First-principles data

crystal  symmetry  theory  mean discharge potential against lithium with a lower cut-off of 1.5 V [V]  Li storage capacity down to 1.5 V [mAh/g]  volumetric change when discharged against lithium to a 1.5 V cut-off [%]
CaBiF<sub>7</sub>  Pmmn, No. 59  DFT-r2SCAN  3.93  351  8